DFT results

Calculations on the reaction [C6H5FN]* + HfCl4 → Cl* + [C6H5FN]HfCl3 at a full inhibitor layer of FC6H4NH2 (bound by FC6H4NH2 + OH* → C6H5NF* + H2O; 3.3 per nm²) on amorphous HfO2 with 6.7 OH per nm² (1.19 nm² cell, gas at 10 Pa) with transition-state theory on optB88-vdW//r2SCAN+rVV10 (remark: not checked against measurements; from a constrained structure, not a true saddle; one patch of a glass that a learned potential made; the constraint may raise the top; with estimated vibrations) yield a log10 of the rate constant of the reaction from the adsorbed state in s⁻¹ (250 °C) of 6.8.